Relaxed structures from a DFT study of CH adsorbed on Al-terminated Al3Ti(110) precovered with 10.7 N per nm²

They can include metastable forms and reference structures, such as a clean host or a free molecule. Learned potentials proposed many of the starting structures, and made any amorphous part.

A slab (Al66CHN15Ti18), relaxed in rev-vdW-DF2 with the first 48 atoms held:
101
Lattice="10.842 0 0 -2.7105 12.9145 0 0 0 22.5" pbc="T T F"
Al 1.355 2.152 6
Al 4.066 2.152 6
Al 6.776 2.152 6
Al 9.487 2.152 6
Al -1.355 6.457 6
Al 1.355 6.457 6
Al 4.066 6.457 6
Al 6.776 6.457 6
Al -1.355 10.762 6
Al 1.355 10.762 6
Al 4.066 10.762 6
Al 6.776 10.762 6
Al 0 0 7.355
Ti 2.711 0 7.355
Al 5.421 0 7.355
Ti 8.132 0 7.355
Ti 0 4.305 7.355
Al 2.71 4.305 7.355
Ti 5.421 4.305 7.355
Al 8.132 4.305 7.355
Al 0 8.61 7.355
Ti 2.711 8.61 7.355
Al 5.421 8.61 7.355
Ti 8.131 8.61 7.355
Al 1.355 2.152 8.71
Al 4.066 2.152 8.71
Al 6.776 2.152 8.71
Al 9.487 2.152 8.71
Al -1.355 6.457 8.71
Al 1.355 6.457 8.71
Al 4.066 6.457 8.71
Al 6.776 6.457 8.71
Al -1.355 10.762 8.71
Al 1.355 10.762 8.71
Al 4.066 10.762 8.71
Al 6.776 10.762 8.71
Ti 0 0 10.066
Al 2.711 0 10.066
Ti 5.421 0 10.066
Al 8.132 0 10.066
Al 0 4.305 10.066
Ti 2.71 4.305 10.066
Al 5.421 4.305 10.066
Ti 8.132 4.305 10.066
Ti 0 8.61 10.066
Al 2.711 8.61 10.066
Ti 5.421 8.61 10.066
Al 8.131 8.61 10.066
Al 1.25 2.181 11.316
Al 3.992 2.101 11.358
Al 6.727 2.193 11.42
Al 6.707 6.432 11.441
Al 3.966 6.5 11.383
Al -1.524 10.739 11.394
Al 3.921 10.746 11.397
Al 1.191 10.796 11.383
Al 6.62 10.816 11.42
Al 9.388 2.189 11.534
Al 1.258 6.268 11.517
Al 9.394 6.453 11.495
Al 2.477 4.144 12.713
Ti 2.548 0.041 12.814
Ti 7.937 0.031 12.827
Ti 5.359 4.282 12.82
Ti 2.54 8.61 12.81
Al -0.257 8.675 12.795
Ti 7.93 8.675 12.766
Al 2.436 12.863 12.829
Al 7.895 12.889 12.802
Al 5.143 8.604 12.895
Al 8.032 4.361 13.016
N 1.206 2.785 13.11
N 3.896 1.391 13.161
N 3.858 7.209 13.211
N 3.824 10.011 13.2
N 1.086 11.498 13.199
N 6.637 2.903 13.264
N 6.537 5.711 13.289
N -1.621 10 13.254
N 6.513 11.601 13.274
N 1.416 5.622 13.399
Ti -0.076 4.15 13.717
N 3.852 4.228 14.064
N 1.098 8.636 14.124
N 3.762 12.849 14.139
N 1.095 0.032 14.157
N 6.513 8.679 14.171
Al 3.237 5.965 14.509
Al 9.257 6.438 14.491
Al 9.033 2.167 14.621
Al 6.817 6.896 14.737
Al 6.499 1.735 14.841
Al 1.252 1.875 14.829
Al 3.845 2.44 14.81
Al 1.076 10.452 14.829
Al 3.798 11.065 14.824
Al 0.937 6.858 14.895
Al 6.547 10.481 14.871
Al -1.594 11.123 14.863
C -0.224 3.062 15.426
H -0.455 3.312 16.471

A slab (Al66CHN15Ti18), relaxed in rev-vdW-DF2 with the first 48 atoms held:
101
Lattice="10.842 0 0 -2.7105 12.9145 0 0 0 22.5" pbc="T T F"
Al 1.355 2.152 6
Al 4.066 2.152 6
Al 6.776 2.152 6
Al 9.487 2.152 6
Al -1.355 6.457 6
Al 1.355 6.457 6
Al 4.066 6.457 6
Al 6.776 6.457 6
Al -1.355 10.762 6
Al 1.355 10.762 6
Al 4.066 10.762 6
Al 6.776 10.762 6
Al 0 0 7.355
Ti 2.711 0 7.355
Al 5.421 0 7.355
Ti 8.132 0 7.355
Ti 0 4.305 7.355
Al 2.71 4.305 7.355
Ti 5.421 4.305 7.355
Al 8.132 4.305 7.355
Al 0 8.61 7.355
Ti 2.711 8.61 7.355
Al 5.421 8.61 7.355
Ti 8.131 8.61 7.355
Al 1.355 2.152 8.71
Al 4.066 2.152 8.71
Al 6.776 2.152 8.71
Al 9.487 2.152 8.71
Al -1.355 6.457 8.71
Al 1.355 6.457 8.71
Al 4.066 6.457 8.71
Al 6.776 6.457 8.71
Al -1.355 10.762 8.71
Al 1.355 10.762 8.71
Al 4.066 10.762 8.71
Al 6.776 10.762 8.71
Ti 0 0 10.066
Al 2.711 0 10.066
Ti 5.421 0 10.066
Al 8.132 0 10.066
Al 0 4.305 10.066
Ti 2.71 4.305 10.066
Al 5.421 4.305 10.066
Ti 8.132 4.305 10.066
Ti 0 8.61 10.066
Al 2.711 8.61 10.066
Ti 5.421 8.61 10.066
Al 8.131 8.61 10.066
Al 3.945 2.09 11.402
Al 9.394 2.144 11.396
Al 1.248 2.184 11.426
Al 6.668 2.187 11.374
Al 1.246 6.405 11.412
Al 6.662 6.424 11.383
Al 3.953 6.522 11.403
Al 9.401 6.473 11.422
Al 3.956 10.691 11.403
Al -1.443 10.751 11.422
Al 1.244 10.809 11.412
Al 6.66 10.801 11.385
Al 5.253 0.035 12.797
Ti 8.05 0.02 12.789
Ti -0.12 4.309 12.777
Al 2.547 4.257 12.807
Ti 5.339 4.298 12.793
Ti 7.978 8.614 12.79
Ti -0.127 12.899 12.78
Al 7.926 4.315 12.863
Ti 2.491 8.603 12.92
Al 5.149 8.604 12.878
Al 7.926 12.912 12.877
Al -0.259 8.613 12.97
N 9.333 1.413 13.209
N 6.617 2.892 13.192
N 6.608 5.719 13.207
N 3.863 7.181 13.223
N 9.237 7.218 13.237
N -1.607 10.011 13.241
N 3.86 10.022 13.219
N 6.603 11.507 13.208
N 3.874 1.321 13.257
N 1.169 2.983 13.277
N 6.631 0.039 14.107
N 3.928 4.242 14.116
N 9.294 4.28 14.142
N 1.168 0.042 14.151
N 6.567 8.61 14.15
C 1.157 8.606 14.439
Al 1.243 6.495 14.716
Al 1.243 10.715 14.719
Al 6.618 1.839 14.821
Al 3.931 2.443 14.849
Al 9.326 2.482 14.821
Al 3.853 6.059 14.808
Al 9.43 6.087 14.795
Al 6.56 6.784 14.819
Al 6.559 10.438 14.819
Al -1.418 11.139 14.804
Al 3.859 11.146 14.801
Al 1.222 1.839 14.851
H 0.621 8.604 15.41

A slab (Al66N15Ti18), relaxed in rev-vdW-DF2 with the first 48 atoms held:
99
Lattice="10.842 0 0 -2.7105 12.9145 0 0 0 22.5" pbc="T T F"
Al 1.355 2.152 6
Al 4.066 2.152 6
Al 6.776 2.152 6
Al 9.487 2.152 6
Al -1.355 6.457 6
Al 1.355 6.457 6
Al 4.066 6.457 6
Al 6.776 6.457 6
Al -1.355 10.762 6
Al 1.355 10.762 6
Al 4.066 10.762 6
Al 6.776 10.762 6
Al 0 0 7.355
Ti 2.711 0 7.355
Al 5.421 0 7.355
Ti 8.132 0 7.355
Ti 0 4.305 7.355
Al 2.71 4.305 7.355
Ti 5.421 4.305 7.355
Al 8.132 4.305 7.355
Al 0 8.61 7.355
Ti 2.711 8.61 7.355
Al 5.421 8.61 7.355
Ti 8.131 8.61 7.355
Al 1.355 2.152 8.71
Al 4.066 2.152 8.71
Al 6.776 2.152 8.71
Al 9.487 2.152 8.71
Al -1.355 6.457 8.71
Al 1.355 6.457 8.71
Al 4.066 6.457 8.71
Al 6.776 6.457 8.71
Al -1.355 10.762 8.71
Al 1.355 10.762 8.71
Al 4.066 10.762 8.71
Al 6.776 10.762 8.71
Ti 0 0 10.066
Al 2.711 0 10.066
Ti 5.421 0 10.066
Al 8.132 0 10.066
Al 0 4.305 10.066
Ti 2.71 4.305 10.066
Al 5.421 4.305 10.066
Ti 8.132 4.305 10.066
Ti 0 8.61 10.066
Al 2.711 8.61 10.066
Ti 5.421 8.61 10.066
Al 8.131 8.61 10.066
Al 3.938 2.101 11.399
Al 9.382 2.14 11.402
Al 1.24 2.181 11.423
Al 6.658 2.185 11.381
Al 6.689 6.42 11.395
Al 3.97 6.509 11.388
Al 9.422 6.47 11.42
Al 3.971 10.706 11.387
Al -1.418 10.753 11.422
Al 6.687 10.8 11.395
Al 1.252 6.427 11.471
Al 1.251 10.79 11.472
Ti 2.562 0.018 12.801
Al 5.228 0.046 12.8
Ti 8.038 0 12.797
Ti -0.143 4.287 12.8
Al 2.524 4.257 12.81
Ti 5.328 4.307 12.802
Ti 2.604 8.606 12.831
Ti 8.078 8.613 12.773
Al 10.628 0.012 12.889
Al 7.916 4.29 12.877
Al 5.253 8.604 12.874
Al -0.109 8.609 13.11
N 9.307 1.409 13.216
N 6.592 2.882 13.201
N 6.621 5.702 13.216
N 3.982 7.197 13.191
N 9.301 7.216 13.239
N -1.54 10.008 13.245
N 3.981 10.01 13.187
N 6.618 11.515 13.216
N 3.861 1.355 13.256
N 1.155 2.966 13.276
N 6.603 0.005 14.111
N 3.904 4.282 14.12
N 6.651 8.608 14.143
N 1.16 0.052 14.168
N 9.283 4.264 14.16
Al 1.197 6.539 14.516
Al 1.196 10.675 14.517
Al 6.594 1.817 14.825
Al 9.309 2.465 14.84
Al 3.841 6.126 14.775
Al 9.424 6.088 14.806
Al 6.628 6.79 14.815
Al 6.627 10.427 14.814
Al -1.42 11.134 14.813
Al 3.844 11.084 14.769
Al 1.204 1.85 14.872
Al 3.908 2.473 14.856
